Calculated properties

BaNaO3Tl in Cc, No. 9 by r2SCAN → bulk modulus B 73 GPa